Calculated properties

With r²SCAN+SOC, we obtain for a neutral C vacancy (next to 3 Mo and 3 Zr) in Zr2Ta2MoC5 (C2/m) (30-atom cell, from the pure elements) (remark: doubtful: it includes the strain energy of another functional's geometry) a formation enthalpy of -0.02 eV.
Calculations on FrAuI2Cl(100) (I4/mmm, no. 139) (12.2 Å film) with HISS yield a calculated Eg^dir of 1.891 eV.
Calculations on BaSrGeAs2 (P21, no. 4) with mBJ yield a directionally averaged hole effective mass (harmonic mean) of 0.927 m0 and a median photon energy of the optical transitions of 3.411 eV.
With PBEsol, we obtain for TbAu2Si2 (I4/mmm, no. 139) a DOS within ~0.2 eV of EF of 1.531 states/eV per atom, a near-EF spin polarization of -83.64 % and a maximum spin magnetic moment on a single atom of 5.794 μ_B. In experiments on it, the ordered moment is 8.7 μB (for Tb).
Calculations on CrRuIrGa(110) (F-43m, no. 216) (6.3 Å film) with r²SCAN (remark: not the ground state; doubtful) yield a total magnetic moment per atom of 0.60 Bohr magnetons per atom.
With r²SCAN+rVV10, we obtain for an O_i^× center in murdochite-type Mg6MnO8 (30-atom cell) a net spin magnetic moment per cell of 6 μ_B and a maximum spin magnetic moment on a single atom of 2.825 μ_B.
Calculations on an ultrathin sheet of ZrPtSSe3 (Pm, no. 6) (2 layers) with MS1 (remark: doubtful) yield an ionisation energy of 5.36 eV.
With PBEsol, we obtain for a Sc_Ca center in K2NiF4-type Ca2SiO4 (1 in 18) a calculated maximum gap around the Fermi energy of 3.820 eV and a calculated HOMO-LUMO energy gap ΔEHL of 0.000 eV.
With LDA, we obtain for the (11-20) surface of NiCuAl2 (R3m) (5.5 Å film) an E_vac − EF of 4.41 eV.
With PBEsol, we obtain for CoPt3Cu2(110) (Pmm2, no. 25) (6.5 Å film) a γ_surf of 1.85 J m⁻².
With r²SCAN+SOC, we obtain for TiTaNbIr (F-43m, no. 216) a DOS within ~0.2 eV of EF of 0.717 states/eV per atom and a Fermi velocity averaged over the Fermi surface of 3.809 10⁵ m/s.
With HSE06, we obtain for a Sb_N center (next to 1 P) in wurtzite-derived Zn2PN3 (1 in 18) a unit-cell parameter a of 9.657 Å, a length of lattice vector b of 5.622 Å, a c-axis lattice parameter of 4.952 Å, an average distance from the dopant site to its nearest neighbor of 2.306 Å and a lattice volume change on a per-atom basis of 6.863 %.